Calculated properties

Calculations on gamma-TaNO(100) (18.7 Å thin film) with DFT (PBE) (remark: doubtful: it includes the strain energy of another functional's geometry) yield a surface energy per unit area of 0.9 J m-2.
With PET-OMat-S (machine-learned potential), we obtain for titanium monosilicide(100) (#65) (9.1 Å thin film) a surface energy per unit area of 1.5 J m-2.
With PET-MAD-S 1.6 (machine-learned potential), we obtain for Al5W(10-10) (#182) (12.8 Å thin film) a surface energy per unit area of 2.2 J m-2.
Calculations on CoW2B2(100) (#71) (6.3 Å thin film) with PET-OMat-S (machine-learned potential) yield a surface energy per unit area of 3.9 J m-2.
Calculations on ordered Mg0.2Cd0.2Hg0.6S(100) (#44) (8.3 Å thin film) with CHGNet 0.3.0 (machine-learned potential) yield a surface energy per unit area of 0.2 J m-2.
With r2SCAN meta-GGA, we obtain for ordered AlAs0.5Sb0.5(11-20) (#160) (4.2 Å thin film) a surface energy per unit area of 0.6 J m-2.
Calculations on lanthanum copper oxysulfide(100) (#129) (7.9 Å thin film) with SevenNet-l3i5 (machine-learned potential) yield a surface energy per unit area of 0.6 J m-2.
Calculations on Al2SrSi2(10-11) (#164) (13.1 Å thin film) with PET-OMAD-S (machine-learned potential) yield a surface energy per unit area of 1.0 J m-2.